Co2Al (Cmmm) / GGA-PBEsol (remark: without LO-TO splitting) / highest optical phonon frequency at Γ: 392 cm-1